Crystal & Space group & System & Method & Remark & Result \\
\hline
the reaction H2O* + Cl* → HCl* + OH* on Mo(110) precovered with 8.9 Cl per nm² & - & 1.12 nm² cell & rev-vdW-DF2 & the layer rearranges into a higher form than its reference, and a lower one may exist & O–H distance in the transition state, breaking bond 1.12 Å; forming H-Cl bond distance at the TS 1.68 Å; ν$_{imag}$ of the transition state (magnitude, slab frozen) 69 1/cm; q$_{ads}$(TS), net Bader charge -0.65 e; ZPE correction to the forward barrier -0.02 eV \\
hexagonal gallium(III) nitride & - & Zn substituting for Ga complexed with In substituting for Ga ($\mathrm{Zn_{Ga}}$–$\mathrm{In_{Ga}}$), charge 0, spin 1/2, about Cs symmetry, nucleus: Ga with 4 N at 1.94 to 1.96 Å, 1.94 Å from the atom with the most spin & r2SCAN on HSE06 geometries & - & ⁶⁹Ga nuclear quadrupole coupling eQV_zz/h 8.98 MHz; N↑ − N↓ in the atom's Voronoi cell -0.005 electrons \\
o-phase Hf$_{0.5}$Zr$_{0.5}$O$_{2}$(100) on an amorphous SiO$_{2}$ layer & - & Hf atom (bonded to 7 O at 2.03 to 2.57 Å; 3.7 Å from the defect's centre; 1.0 Å into the orthorhombic Hf0.5Zr0.5O2 from the interface) at an O vacancy with added 2 H (charge +4; 0.7 Å into the amorphous SiO2 from the interface) in a stack & HSE06 ΔSCF & atoms' shifts narrowly missed their lab check; one small model of the interface; the alloy is an ordered stand-in; the passivant doesn't stay bonded at the defect; the frozen core made Hf's shifts 21% too large in test molecules & Hf 4f core-level shift (CLS) referenced to the same atom in the defect-free cell 1.47 eV \\
monoclinic ZrO$_{2}$(010) sandwiched between TiN(001) electrodes with an excess of 5.5 O atoms/nm² & - & N atom (bonded to 5 Ti at 1.97 to 2.37 Å; 3.1 Å from the defect's centre; in the electrode's outer plane) at O on N's site (in the electrode's outer plane) in a stack & DFT-r2SCAN & one small model of the interface & N Bader charge (ground state) -1.59 e \\
bare TiN(100) & - & Ti atom (in Cl2Ti; bonded to 2 Cl, and to N of the surface) of the adsorbed product of the step TiCl3* → TiCl2* + Cl* (earlier: TiCl4 dissociates at its bond to Cl), coverage 0.86 per nm² & RPBE ΔSCF on r2SCAN+rVV10 geometries & its lab check passed, but had no case like this; its calibration, in a metal, may not carry over; the product may have lower forms; less sure for a transition metal in a compound & Ti 2p3/2 binding energy (referenced to the Fermi level, calibrated to one measured line) 454.23 eV \\
gas-phase dissociation SbCl3(NHMe2)⁻ → SbCl2(NHMe2) + Cl⁻ & - & - & ωB97M-V//ωB97X-D3(BJ) & not checked against measurements & fragmentation energy at 0 K 1.50 eV \\
splitting of Si(OSiH$_{3}$)$_{2}$(OH)–CH$_{3}$ (a cluster mimicking low-k organosilica) at the Si–C bond by NH$_{2}$O⁻ under aqueous conditions & - & 3 further explicit waters, etchant at 1 mol/L, associative path & LC-ωPBE-D3(BJ)/SMD//B3LYP-D4 & this method missed its lab check; the change with temperature is unreliable; B3LYP-D4 and ωB97M-V disagree, so the saddle may be misplaced & log₁₀(k$_{TST}$/s⁻¹) per bond (80 °C, [etchant] = 1 M) -10.0 \\
gas-phase dissociation ScPhCl2 → ScPhCl + Cl & - & - & ωB97M-V//ωB97X-D3(BJ) & not checked against measurements & bond dissociation energy D_0 5.23 eV \\
Pmc21 MgZnO$_{2}$ doped with 2.6×10^21 cm^-3 Al on Mg sites (12.5% substitution) & - & ordered alloy, periodic array of neutral dopants, at the undoped r2SCAN lattice, no spin-orbit coupling & DFT-r2SCAN & the same calculation in HSE06 missed its lab check & m*$_{opt}$ along a (rigid-band model of the undoped host at the same electron density) 0.591 m_0; m$_{opt}$,b of the pristine host under rigid-band electron doping to the same carrier concentration 0.612 m_0; optical effective mass along the c axis (undoped host, rigid bands, same electron concentration) 0.599 m_0 \\
zinc-blende InAs & F-43m & V on In's site, neutral, 2 unpaired electrons & DFT-PBEsol & the host's gap nearly or wholly closes in this functional & V–As stretching force constant for the 4 nearest As neighbors 5.9 eV/Å² \\
OsAl & Pm-3m & free-standing 3.15 nm thick (100) film, 21 atomic layers, both faces Al-terminated & PBEsol on rescaled r2SCAN geometries & not checked against measurements & formation energy per atom relative to the bulk compound at 0 K (chemical potential of excess atoms taken from aluminum metal) 0.057 eV/atom; excess energy per unit nominal surface area at 0 K with metallic aluminum as the reference for surplus atoms 1.08 J m⁻² \\
Al$_{2}$O$_{3}$/Al$_{0.25}$Ga$_{0.75}$N(0001) & - & Al atom (bonded to 5 O at 1.78 to 1.89 Å; 1.7 Å from the defect's centre; 4.2 Å into the amorphous Al2O3 from the interface at the Ga face (0001) of Al0.25Ga0.75N) at an O vacancy (charge +2; 2.7 Å into the amorphous Al2O3 from the interface at the Ga face (0001) of Al0.25Ga0.75N) in a stack & DFT-HSE06 & one small model of the interface; the glass has partly ordered & ground-state IAO charge of Al 1.31 e \\
ligand-exchange pathway from SiH$_{3}$F + BH$_{3}$ to SiH$_{4}$ + BH$_{2}$F in the gas phase & - & - & transition-state theory with Eckart tunneling on PBE0-D3(BJ)//ωB97X-D3(BJ) & not checked against measurements & log10 of the high-pressure-limit rate constant (cm³ molecule⁻¹ s⁻¹) at 100 °C -17.8; log10 of the high-pressure-limit rate constant (cm³ molecule⁻¹ s⁻¹) at 200 °C -16.7; log10 of the high-pressure-limit rate constant (cm³ molecule⁻¹ s⁻¹) at 300 °C -15.9; log10 of the high-pressure-limit rate constant (cm³ molecule⁻¹ s⁻¹) at 400 °C -15.4 \\
gas-phase dissociative ionization e⁻ + SnH(NMe2) → SnH + NMe2⁺ (rearranged) + 2 e⁻ & - & - & B2GP-PLYP-D3(BJ)//ωB97X-D3(BJ) & not checked against measurements & thermochemical onset at 0 K 8.52 eV \\
HCOOH* → HCOO* + H* on Ru(10-15) at a DMPD precoverage of 1.2 nm⁻² & - & 1.69 nm² cell, dmpd: 2,4-dimethylpentadienyl & optB88-vdW//rev-vdW-DF2 & the same calculation in rev-vdW-DF2 missed its lab check on clean surfaces' barriers & activation barrier relative to the adsorbed reactant 0.40 eV; reverse E$_{a}$ relative to isolated adsorbed products 1.72 eV \\
amorphous Si$_{3}$N$_{4}$ with areal densities of 4.3 × 10¹⁴ NH$_{2}$/cm² and 4.3 × 10¹⁴ NH/cm² & - & Si atom (in a molecule with no bond to the surface; bonded to 2 N and 2 C) of intact adsorbed SiMe2(NMe2)2, coverage 0.86 per nm² & r2SCAN on r2SCAN+rVV10 geometries & one small patch, and a learned potential made the glass; the surface is metastable, as it has a lower form & Si Bader charge (ground state) 2.93 e; Bader atomic charge q(Si) in the core-hole final state, hole charge counted 2.41 e; number of electrons gained by the adsorbate on core-hole formation from Bader analysis, which overestimates the charge transfer 0.06 \\